First-principles data

indium bismuthide (InBi) (P$\bar{6}$m2) by hybrid DFT (HSE06) => electronic DOS in a window of about ±0.2 eV centered on the Fermi energy 0.447 states/eV per atom, average v$_F$ 12.00 10⁵ m/s
Ta3C2 (R-3m), (11-20) surface, 9.4 Å film by hybrid DFT (HSE06) (remark: doubtful: it includes the strain energy of another functional's geometry) => surface formation energy 3.79 J/m²
C40 CrSi2 (P6222), S substituting for Si, 1 in 18 by PBEsol+DMFT => largest local d moment surviving at long times in the paramagnet 0.258 μ_B, largest instantaneous d-shell magnetic moment 1.866 μ_B
ZrIrPtZn (I$\bar{4}$m2) by DFT (PBEsol) => minimum optical phonon frequency ω$_{min}$ at the Γ point (imaginary modes negative) 123.1 1/cm
InGa$_2$Al$_2$Sb$_5$ (Cm), lead substitutional on gallium (site 1 of 2), 1 in 6 by DFT (r2SCAN) => computed largest spacing between adjacent energy levels near the Fermi level 0.428 eV, computed energy separation between the highest filled and lowest empty states 0.000 eV
SrBi$_2$O$_4$ (C2/m), zirconium substitutional on bismuth (site 2 of 2), 1 in 8 by DFT (r2SCAN) => total magnetic moment per cell 1 μ_B
BaYF$_5$ (C2/c), europium substitutional on yttrium, 1 in 4 by DFT (PBEsol) => energy of substitution 1.98 eV
ordered InP$_{0.5}$Sb$_{0.5}$ (P$\bar{3}$m1), neutral phosphorus vacancy (site 1 of 2), 36-atom cell by v2-sregTM => electronic DOS in a window of about ±0.4 eV centered on the Fermi energy 0.408 states/eV per atom
Mg$_2$Pd (I4/mcm) by HISS => computed band gap 0.00 eV
Ba4Bi2S (I4/mmm) by hybrid DFT (HSE06) => ΔH$_f$ -1.38 eV/atom
Co$_2$Ge$_3$O$_8$ (1 0 0) (C2/m), 9.5 Å film by DFT (r2SCAN) (remark: doubtful: the cells may be in different spin or electronic states, so their differences needn't come from the stated change) => surface formation energy 0.71 J/m²
Y$_2$IrPdC (P4/mmm), lutetium substitutional on yttrium, 1 in 12 by vdW-DF-cx (remark: doubtful: it includes the strain energy of another functional's geometry) => energy of substitution 0.07 eV
MgBe7C4 (P-43m) by DFT (PBEsol) (remark: doubtful) => static ε$_r$ 16.9
Ba$_6$SeS$_4$ (C2/m) by SOGGA11 => average volume per atom 37.2 Å³ per atom
iridium trioxide (IrO$_3$) (R$\bar{3}$c), neutral oxygen self-interstitial, 32-atom cell, O-rich by SevenNet-0 (machine-learned potential) => defect formation enthalpy ΔH$_f$ 1.58 eV
RuRhAl12 (Amm2), neutral Rh interstitial, 28-atom cell, from the pure elements by PET-OMAD-S (machine-learned potential) => defect formation enthalpy ΔH$_f$ -1.28 eV